DFT results

DFT (r2SCAN) gives Rb8In11 intermetallic (space group R-3c) an average Bader volume per Rb atom of 36.7 Å³ and an average Bader volume per In atom of 46.3 Å³.